First-principles data

- tetragonal VBa3O5 (I4/mcm, No. 140): r2SCAN+U percent change of axes for 1 percent of volume (a) 0.41, percent change of axes for 1 percent of volume (c) 0.17
- In3CrF6 (R-3): r2SCAN+U percent change of axes for 1 percent of volume (a) 0.30, percent change of axes for 1 percent of volume (c) 0.40
- monoclinic FeSb2Se4 (C2/m, No. 12): r2SCAN+rVV10 percent change of axes for 1 percent of volume (a) 0.20, percent change of axes for 1 percent of volume (b) 0.10, percent change of axes for 1 percent of volume (c) 0.63
- tetragonal Zr3Ba4O10 (I4/mmm, No. 139): DFT (r2SCAN) percent change of axes for 1 percent of volume (a) 0.31, percent change of axes for 1 percent of volume (c) 0.37
- DyCo3B2 (P6/mmm): DFT (r2SCAN) percent change of axes for 1 percent of volume (a) 0.32, percent change of axes for 1 percent of volume (c) 0.36
- tetragonal Be2CaN2 (I4/mcm, No. 140): DFT (r2SCAN) percent change of axes for 1 percent of volume (a) 0.16, percent change of axes for 1 percent of volume (c) 0.68
- orthorhombic PtCaSb (Pnma, No. 62): DFT (r2SCAN) percent change of axes for 1 percent of volume (a) 0.52, percent change of axes for 1 percent of volume (b) 0.26, percent change of axes for 1 percent of volume (c) 0.22
- Ba3CoO5 (I4/mcm): r2SCAN+U percent change of axes for 1 percent of volume (a) 0.40, percent change of axes for 1 percent of volume (c) 0.20
- FeB2 (Pnma): DFT (r2SCAN) percent change of axes for 1 percent of volume (a) 0.34, percent change of axes for 1 percent of volume (b) 0.27, percent change of axes for 1 percent of volume (c) 0.38
- YVO4 (I41/amd): DFT (r2SCAN) percent change of axes for 1 percent of volume (a) 0.40, percent change of axes for 1 percent of volume (c) 0.21
- FeTi3S6 (P-31c): DFT (r2SCAN) (remark: In frozen waves, with the same functional and other k-points, the mode nearest to the one at 73 cm⁻¹ lies at 84, so that frequency is doubtful; In frozen waves, with the same functional and other k-points, the mode nearest to the one at 102 cm⁻¹ lies at 116, so that frequency is doubtful) percent change of axes for 1 percent of volume (a) 0.36, percent change of axes for 1 percent of volume (c) 0.28
- monoclinic ordered SiTe0.5Se1.5 (Cm, No. 8): r2SCAN+rVV10 percent change of axes for 1 percent of volume (a) 0.42, percent change of axes for 1 percent of volume (b) 0.10, percent change of axes for 1 percent of volume (c) 0.50
- La4Cu6MnS10 (P-1): DFT (r2SCAN) percent change of axes for 1 percent of volume (a) 0.49, percent change of axes for 1 percent of volume (b) 0.21, percent change of axes for 1 percent of volume (c) 0.30
- tetragonal Fe5Si2B (I4/mcm, No. 140): DFT (r2SCAN) percent change of axes for 1 percent of volume (a) 0.30, percent change of axes for 1 percent of volume (c) 0.41
- N2H9InP2O8 (Fdd2): DFT (r2SCAN) percent change of axes for 1 percent of volume (a) 0.15, percent change of axes for 1 percent of volume (b) 0.50, percent change of axes for 1 percent of volume (c) 0.35
- Rb2V3O8 (P4bm): r2SCAN+U percent change of axes for 1 percent of volume (a) 0.08, percent change of axes for 1 percent of volume (c) 0.85
- rhombohedral ordered ZnSe0.25S0.75 (R3m, No. 160): DFT (r2SCAN) percent change of axes for 1 percent of volume (a) 0.34, percent change of axes for 1 percent of volume (c) 0.33
- 4Ha-NbSe2: r2SCAN+rVV10 percent change of axes for 1 percent of volume (a) 0.13, percent change of axes for 1 percent of volume (c) 0.74
- orthorhombic TiSrO3 (Imma, No. 74): DFT (r2SCAN) percent change of axes for 1 percent of volume (a) 0.34, percent change of axes for 1 percent of volume (b) 0.36, percent change of axes for 1 percent of volume (c) 0.30
- monoclinic FeCsI3 (C2/c, No. 15): r2SCAN+U+rVV10 percent change of axes for 1 percent of volume (a) 0.32, percent change of axes for 1 percent of volume (b) 0.34, percent change of axes for 1 percent of volume (c) 0.34
- benitoite-type BaSi4O9: DFT (r2SCAN) percent change of axes for 1 percent of volume (a) 0.38, percent change of axes for 1 percent of volume (c) 0.24
- NiAs-type SnCu (P6_3/mmc, No. 194): DFT (r2SCAN) percent change of axes for 1 percent of volume (a) 0.34, percent change of axes for 1 percent of volume (c) 0.33
- Al2O3 (Pna21): DFT (r2SCAN) percent change of axes for 1 percent of volume (a) 0.28, percent change of axes for 1 percent of volume (b) 0.35, percent change of axes for 1 percent of volume (c) 0.37
- tetragonal PtCaAs (I4_1md, No. 109): DFT (r2SCAN) percent change of axes for 1 percent of volume (a) 0.47, percent change of axes for 1 percent of volume (c) 0.07
- hexagonal Rh6CaAs4 (P-6m2, No. 187): DFT (r2SCAN) percent change of axes for 1 percent of volume (a) 0.31, percent change of axes for 1 percent of volume (c) 0.38
- orthorhombic InBa4SbO8 (Cmmm, No. 65): DFT (r2SCAN) percent change of axes for 1 percent of volume (a) 0.36, percent change of axes for 1 percent of volume (b) 0.27, percent change of axes for 1 percent of volume (c) 0.36
- defect chalcopyrite Ga2ZnS4 (I-4, No. 82): DFT (r2SCAN) percent change of axes for 1 percent of volume (a) 0.37, percent change of axes for 1 percent of volume (c) 0.26
- hexagonal TaInS2 (P-6m2, No. 187): DFT (r2SCAN) percent change of axes for 1 percent of volume (a) 0.26, percent change of axes for 1 percent of volume (c) 0.47
- orthorhombic RuB (Immm, No. 71): DFT (r2SCAN) percent change of axes for 1 percent of volume (a) 0.48, percent change of axes for 1 percent of volume (b) 0.25, percent change of axes for 1 percent of volume (c) 0.26
- monoclinic MnSe2O5 (C2/c, No. 15): r2SCAN+U percent change of axes for 1 percent of volume (a) 0.20, percent change of axes for 1 percent of volume (b) 0.09, percent change of axes for 1 percent of volume (c) 0.58
- tetragonal MoZrO4 (I4_1/amd, No. 141): r2SCAN+U percent change of axes for 1 percent of volume (a) 0.33, percent change of axes for 1 percent of volume (c) 0.33
- 1T-TaS2: r2SCAN+rVV10 percent change of axes for 1 percent of volume (a) 0.13, percent change of axes for 1 percent of volume (c) 0.74